DFT results

| Compound | Space group | Functional | Remark | Result |
|---|---|---|---|---|
| hexagonal F1 La1 S1 | #194 | PET-MAD-S 1.6 (machine-learned potential) | - | ΔE relative to P4/nmm 40.20 meV per atom |
| monoclinic Cd1 Mg2 Te4 Zn1 | #6 | PBEsol+D3(BJ) | doubtful: it includes the strain energy of another functional's geometry | energy relative to the composition-weighted average of MgCdTe2 and MgZnTe2 in their Pmn21 forms 3.110 meV per atom |